DFT results

L12 Pd3Pb by r²SCAN -> magnetic moment 0.00 Bohr magnetons per atom